DFT results

Q: What does PET-OMat-S (machine-learned potential) give for Co<sub>4</sub>PdNi<sub>3</sub> [C2/m]?
A: The cell volume per atom is 11 Å³/atom.